DFT results

When FeAl₃N₄ (P4̄2m) is calculated with r2SCAN meta-GGA, the magnetic moment is 0.00 μB/atom.